DFT results

When Ca3AgSn12 (No. 123) is calculated with DFT-r2SCAN, the unscreened free-electron (Drude) plasma energy is 5.03 eV, the minimum principal-axis bare plasma energy ħω_p,min is 4.81 eV, the lowest plasmon energy is 12.74 eV, the negative of the ratio of the real to the imaginary part of the permittivity at 633 nm is 1.7, the solar absorptivity of the opaque material is 17 % and the visible transmittance T_vis at a film thickness of 10 nm is 18 %.
We ran DFT-r2SCAN on EuHfSi2O7 (No. 5) and found that its magnetic moment at the Eu site is 6.67 μ_B.